Simulation summary

Ag<sub>3</sub>Hg<sub>2</sub>In<sub>3</sub>Te<sub>8</sub> in #81 was studied in HSE06 + spin-orbit coupling, where its S<sub>a</sub> (undoped, 300 K) equals -622 μV K⁻¹, its S<sub>a</sub> (undoped, 600 K) equals -299 μV K⁻¹, its S<sub>a</sub> (undoped, 900 K) equals -196 μV K⁻¹, its intrinsic c-axis thermopower at 300 K equals -601 μV K⁻¹, its intrinsic c-axis thermopower at 600 K equals -298 μV K⁻¹ and its intrinsic c-axis thermopower at 900 K equals -200 μV K⁻¹.

Within r²SCAN + spin-orbit coupling, RhSnS in #14 (remark: The undoped crystal's own electrons and holes change the coefficient by 10 μV/K or more up to 10¹⁸ per cm³ at 300 K, up to 10¹⁹ at 600 K and up to 10²⁰ at 900 K, and the second set's often at heavier doping and lower temperature too. Those values hang on the gap, and on giving electrons and holes the same relaxation time. r2SCAN usually makes a gap too narrow. HSE06 gives these bands a gap of 0.53 eV) is found to have a thermopower S (undoped, T = 300 K) of 342 μV K⁻¹, a thermopower S (undoped, T = 600 K) of 194 μV K⁻¹ and a thermopower S (undoped, T = 900 K) of 136 μV K⁻¹.

Cd<sub>2</sub>GeSiAs<sub>4</sub> in #82 was studied in HSE06 + spin-orbit coupling, where its thermopower S (undoped, T = 600 K) equals -558 μV K⁻¹ and its thermopower S (undoped, T = 900 K) equals -380 μV K⁻¹.

Within r²SCAN + spin-orbit coupling, Ag2GaBO4 in I-4 (remark: The undoped crystal's own electrons and holes change the coefficient by 10 μV/K or more up to 10¹⁸ per cm³ at 600 K and up to 10¹⁹ at 900 K, and the second set's often at heavier doping and lower temperature too. Those values, of which some even have their sign reversed, hang on the gap, and on giving electrons and holes the same relaxation time. r2SCAN usually makes a gap too narrow. HSE06 gives these bands a gap of 2.03 eV) is found to have a thermopower S (undoped, T = 600 K) of -610 μV K⁻¹ and a thermopower S (undoped, T = 900 K) of -413 μV K⁻¹.

SrPtGe<sub>3</sub> in #107 was studied in HSE06 + spin-orbit coupling, where its S<sub>a</sub> (undoped, 300 K) equals -4 μV K⁻¹, its S<sub>a</sub> (undoped, 600 K) equals -9 μV K⁻¹, its S<sub>a</sub> (undoped, 900 K) equals -15 μV K⁻¹, its intrinsic c-axis thermopower at 300 K equals 2 μV K⁻¹, its intrinsic c-axis thermopower at 600 K equals 4 μV K⁻¹ and its intrinsic c-axis thermopower at 900 K equals 7 μV K⁻¹.

LaSiP<sub>3</sub> in #14 was studied in r²SCAN + spin-orbit coupling (remark: The undoped crystal's own electrons and holes change the coefficient by 10 μV/K or more up to 10¹⁸ per cm³ at 900 K, and the second set's often at heavier doping and lower temperature too. Those values hang on the gap, and on giving electrons and holes the same relaxation time. r2SCAN usually makes a gap too narrow. HSE06 gives these bands a gap of 1.27 eV), where its thermopower S (undoped, T = 600 K) equals -169 μV K⁻¹ and its thermopower S (undoped, T = 900 K) equals -124 μV K⁻¹.

IrBiAs in #14 was studied in HSE06 + spin-orbit coupling, where its Seebeck coeff. (intrinsic, 3rd most conductive direction, 300 K) equals 95 μV K⁻¹, its Seebeck coeff. (intrinsic, 3rd most conductive direction, 600 K) equals 110 μV K⁻¹ and its Seebeck coeff. (intrinsic, 3rd most conductive direction, 900 K) equals 87 μV K⁻¹.

Within r²SCAN + spin-orbit coupling, Ba<sub>2</sub>Cu<sub>2</sub>S<sub>3</sub> in #12 (remark: The undoped crystal's own electrons and holes change the coefficient by 10 μV/K or more up to 10¹⁸ per cm³ at 600 K and up to 10¹⁹ at 900 K, and the second set's often at heavier doping and lower temperature too. Those values, of which some even have their sign reversed, hang on the gap, and on giving electrons and holes the same relaxation time. r2SCAN usually makes a gap too narrow. HSE06 gives these bands a gap of 1.49 eV) is found to have an intrinsic Seebeck coefficient along the direction of highest electrical conductivity at 600 K of -164 μV K⁻¹, an intrinsic Seebeck coefficient along the direction of highest electrical conductivity at 900 K of -70 μV K⁻¹, a Seebeck coefficient S of the undoped material at 600 K along the axis of second-highest conductivity of -639 μV K⁻¹, a Seebeck coefficient S of the undoped material at 900 K along the axis of second-highest conductivity of -501 μV K⁻¹, a Seebeck coeff. (intrinsic, 3rd most conductive direction, 600 K) of -271 μV K⁻¹ and a Seebeck coeff. (intrinsic, 3rd most conductive direction, 900 K) of -219 μV K⁻¹.

Within HSE06 + spin-orbit coupling, Ag6SbAsS6 in R3 is found to have a S<sub>a</sub> (undoped, 900 K) of 142 μV K⁻¹ and an intrinsic c-axis thermopower at 900 K of -511 μV K⁻¹.

Within r²SCAN + spin-orbit coupling, CaYCuTe3 in P21/m (remark: The undoped crystal's own electrons and holes change the coefficient by 10 μV/K or more up to 10¹⁸ per cm³ at 600 K and up to 10¹⁹ at 900 K, and the second set's often at heavier doping and lower temperature too. Those values, of which some even have their sign reversed, hang on the gap, and on giving electrons and holes the same relaxation time. r2SCAN usually makes a gap too narrow. HSE06 gives these bands a gap of 0.91 eV) is found to have a Seebeck coeff. (intrinsic, 3rd most conductive direction, 300 K) of 791 μV K⁻¹, a Seebeck coeff. (intrinsic, 3rd most conductive direction, 600 K) of 526 μV K⁻¹ and a Seebeck coeff. (intrinsic, 3rd most conductive direction, 900 K) of 454 μV K⁻¹.

ordered Sn<sub>0.875</sub>Ge<sub>0.125</sub>O<sub>2</sub> in #71 was studied in r²SCAN + spin-orbit coupling, where its S<sub>a</sub> (undoped, 900 K) equals -783 μV K⁻¹, its intrinsic Seebeck coefficient along the b axis at 900 K equals -788 μV K⁻¹ and its intrinsic c-axis thermopower at 900 K equals -886 μV K⁻¹.

BeCdGe2As4 in I-4 was studied in r²SCAN + spin-orbit coupling (remark: The undoped crystal's own electrons and holes change the coefficient by 10 μV/K or more up to 10¹⁸ per cm³ at 600 K and up to 10¹⁹ at 900 K, and the second set's often at heavier doping and lower temperature too. Those values hang on the gap, and on giving electrons and holes the same relaxation time. r2SCAN usually makes a gap too narrow. HSE06 gives these bands a gap of 0.91 eV), where its S<sub>a</sub> (undoped, 300 K) equals -187 μV K⁻¹, its S<sub>a</sub> (undoped, 600 K) equals -167 μV K⁻¹, its S<sub>a</sub> (undoped, 900 K) equals -123 μV K⁻¹, its intrinsic c-axis thermopower at 300 K equals -254 μV K⁻¹, its intrinsic c-axis thermopower at 600 K equals -106 μV K⁻¹ and its intrinsic c-axis thermopower at 900 K equals -29 μV K⁻¹.

Within r²SCAN + spin-orbit coupling, ZrTi<sub>2</sub>Ni<sub>4</sub>Sb<sub>4</sub> in #121 (remark: The undoped crystal's own electrons and holes change the coefficient by 10 μV/K or more up to 10¹⁸ per cm³ at 600 K and up to 10¹⁹ at 900 K, and the second set's often at heavier doping and lower temperature too. Those values, of which some even have their sign reversed, hang on the gap, and on giving electrons and holes the same relaxation time. HSE06 gives these bands a gap of 0.92 eV) is found to have a S<sub>a</sub> (undoped, 600 K) of 99 μV K⁻¹, a S<sub>a</sub> (undoped, 900 K) of -38 μV K⁻¹, an intrinsic c-axis thermopower at 600 K of -362 μV K⁻¹ and an intrinsic c-axis thermopower at 900 K of -273 μV K⁻¹.

Ca2AgScTe4 in P2/m was studied in r²SCAN + spin-orbit coupling (remark: The undoped crystal's own electrons and holes change the coefficient by 10 μV/K or more up to 10¹⁹ per cm³ at 600 K and up to 10²⁰ at 900 K, and the second set's often at heavier doping and lower temperature too. Those values, of which some even have their sign reversed, hang on the gap, and on giving electrons and holes the same relaxation time. r2SCAN usually makes a gap too narrow. HSE06 gives these bands a gap of 0.77 eV), where its thermopower S (undoped, T = 300 K) equals -8 μV K⁻¹, its thermopower S (undoped, T = 600 K) equals -22 μV K⁻¹ and its thermopower S (undoped, T = 900 K) equals -37 μV K⁻¹.

Ga<sub>5</sub>P<sub>3</sub>Se<sub>3</sub> in #25 was studied in r²SCAN + spin-orbit coupling (remark: The undoped crystal's own electrons and holes change the coefficient by 10 μV/K or more up to 10¹⁸ per cm³ at 900 K, and the second set's often at heavier doping and lower temperature too. Those values hang on the gap, and on giving electrons and holes the same relaxation time. r2SCAN usually makes a gap too narrow. HSE06 gives these bands a gap of 1.58 eV), where its thermopower S (undoped, T = 600 K) equals -512 μV K⁻¹ and its thermopower S (undoped, T = 900 K) equals -382 μV K⁻¹.

Ba<sub>2</sub>SiP<sub>2</sub> in #14 was studied in r²SCAN + spin-orbit coupling (remark: The undoped crystal's own electrons and holes change the coefficient by 10 μV/K or more up to 10¹⁸ per cm³ at 600 K and up to 10¹⁹ at 900 K, and the second set's often at heavier doping and lower temperature too. Those values, of which some even have their sign reversed, hang on the gap, and on giving electrons and holes the same relaxation time. r2SCAN usually makes a gap too narrow. HSE06 gives these bands a gap of 0.80 eV), where its Seebeck coeff. (intrinsic, 3rd most conductive direction, 300 K) equals -400 μV K⁻¹, its Seebeck coeff. (intrinsic, 3rd most conductive direction, 600 K) equals -341 μV K⁻¹ and its Seebeck coeff. (intrinsic, 3rd most conductive direction, 900 K) equals 18 μV K⁻¹.